First-principles data

1. SiO2(101) (α-cristobalite, 4.9 single silanols/nm²), band of the Si-O stretch of O bonded to C and Si (mixed with the symmetric Si-C stretch of CH3 bonded to Si; one mode per cell) at the reacting site after the step O-H* + SiMe3(OEt) → O-SiMe2(OEt)* + CH4, in-plane cell area of 1.6 nm²: DFT (PBEsol) (remark: the product may have lower forms) mean length of the stretching bonds 1.700 Å